First-principles data

DD-PBE0 + transition-state theory with r²SCAN prefactors predicts that interstitial H in amorphous In-Ga-Zn oxide (In:Ga:Zn = 4:1:1) (174-atom sample no. 1) (remark: a learned potential made the glass; the activation energy is too high, to judge by measurements) has an Ea of defect diffusion in charge state +1, 100–400 °C of 1.57 eV and a lg(D0 / cm² s⁻¹), charge state +1, Arrhenius fit over 100–400 °C of -1.1.
r²SCAN + transition-state theory gives interstitial H in amorphous In-Zn-O with an In/Zn atomic ratio of 1/1 (162-atom sample no. 6) (remark: a learned potential made the glass; the activation energy is too high, to judge by measurements) an Ea of defect diffusion in charge state +1, 100–400 °C of 1.02 eV and a lg(D0 / cm² s⁻¹), charge state +1, Arrhenius fit over 100–400 °C of -2.7.
HISS + transition-state theory with r²SCAN prefactors predicts that hydrogen interstitial (H_i) in a-In-Ga-Zn-O with In:Ga:Zn = 1:4:1 (174-atom sample no. 2) (remark: a learned potential made the glass; the activation energy is too high, to judge by measurements) has an Ea of defect diffusion in charge state +1, 100–400 °C of 1.52 eV and a lg(D0 / cm² s⁻¹), charge state +1, Arrhenius fit over 100–400 °C of -1.8.
HISS + transition-state theory with r²SCAN prefactors predicts that interstitial H in amorphous In-Ga-Zn oxide (In:Ga:Zn = 1:3:2) (168-atom sample no. 6) (remark: a learned potential made the glass; the activation energy is too high, to judge by measurements) has an Ea of defect diffusion in charge state +1, 100–400 °C of 1.15 eV and a lg(D0 / cm² s⁻¹), charge state +1, Arrhenius fit over 100–400 °C of -0.9.
r²SCAN + transition-state theory gives H interstitial in amorphous Ga2O3 (180-atom sample no. 6) (remark: a learned potential made the glass; the activation energy is too high, to judge by measurements) an Ea of defect diffusion in charge state +1, 100–400 °C of 1.59 eV and a lg(D0 / cm² s⁻¹), charge state +1, Arrhenius fit over 100–400 °C of -1.8.
HSE06 (relaxed in HSE06) + transition-state theory with r²SCAN prefactors gives H interstitial in amorphous InGaZnO4 (168-atom sample no. 5) (remark: a learned potential made the glass; the activation energy is too high, to judge by measurements) an Ea of defect diffusion in charge state +1, 100–400 °C of 1.18 eV and a lg(D0 / cm² s⁻¹), charge state +1, Arrhenius fit over 100–400 °C of -2.1.
r²SCAN + transition-state theory gives hydrogen interstitial (H_i) in a-In-Ga-Zn-O with In:Ga:Zn = 3:1:2 (mean over samples) (remark: a learned potential made the glass; the activation energy is too high, to judge by measurements) an Ea of defect diffusion in charge state +1, 100–400 °C of 1.21 eV.
HISS + transition-state theory with r²SCAN prefactors gives oxygen vacancy in amorphous In–Zn–O (In:Zn = 1:2) (156-atom sample no. 2) (remark: a learned potential made the glass; not checked against measurements; corrected for the glass's own relaxation) an Ea of defect diffusion in charge state +2, 100–400 °C of 1.17 eV and a lg(D0 / cm² s⁻¹), charge state +2, Arrhenius fit over 100–400 °C of -0.6.